Crystal & Symmetry & Method & Mean density of states in a window of roughly ±0.4 eV centred on E$_F$ [states/eV per atom] \\
\hline
AgAu$_3$Mg$_2$Zn$_{10}$ & No. 8 & r2SCAN+SOC & 0.261 \\